ωB97M-V//ωB97X-D3(BJ) run on reactant complex of the gas-phase abstraction Mo((CH3)3CN)2Cl2 + CH3 → Mo((CH3)3CN)2Cl + CH3Cl, spin multiplicity 2 (remark: not checked against measurements) finished: 298 K enthalpy referenced to the isolated reactants = -5.7 kJ/mol
ωB97M-V//ωB97X-D3(BJ) run on product complex of the gas-phase ligand exchange Sb(N(CH3)2)3 + SiH2Cl2 → Sb(N(CH3)2)2Cl + SiH2ClN(CH3)2, 2S+1 = 1 (remark: not checked against measurements) finished: 298 K enthalpy referenced to the isolated reactants = -89.0 kJ/mol
PW6B95-D3(BJ)//ωB97X-D3(BJ) (ωB97X-V for some structures) run on intermediate of the gas-phase insertion Ru(CH3)Cp(CO)2 + SiF2 → Ru(SiF2CH3)Cp(CO)2, on the singlet surface, new bonds made with the old ones still present (remark: not checked against measurements) finished: 298 K enthalpy referenced to the isolated reactants = 30.9 kJ/mol
ωB97M-V//ωB97X-D3(BJ) run on complex of GaH3 with AlH2(C2H5) formed when GaH2(C2H5) and AlH3 exchange ligands in the gas phase, 2S+1 = 1 (remark: not checked against measurements) finished: 298 K enthalpy referenced to the isolated reactants = -132.5 kJ/mol